DFT results

Compound	Symmetry	Functional	Re ε$_{r}$ at 633 nm wavelength	Imaginary part of the dielectric constant at a wavelength of 633 nm
Pt$_{3}$BaP$_{3}$	Pm$\bar{3}$n	r2SCAN	-5.0	26
InCu$_{2}$Pt$_{6}$	P4$_{2}$/mnm	r2SCAN	-14	24